Computed values

- MnV2TeO7 (P-1): r2SCAN+U rms displacement of Te along the a axis at 298 K 0.081 Å, r.m.s. amplitude of vibration of tellurium parallel to the b axis at 298 K 0.082 Å, r.m.s. amplitude of thermal vibration of Te along the c-axis at T = 298 K 0.079 Å, rms displacement of O along the a axis at 298 K 0.090 Å, r.m.s. amplitude of vibration of oxygen parallel to the b axis at 298 K 0.093 Å, r.m.s. amplitude of thermal vibration of O along the c-axis at T = 298 K 0.094 Å
- AgMgF3 (Pnma): r2SCAN rms displacement of F along the a axis at 298 K 0.130 Å, r.m.s. amplitude of vibration of fluorine parallel to the b axis at 298 K 0.121 Å, r.m.s. amplitude of thermal vibration of F along the c-axis at T = 298 K 0.117 Å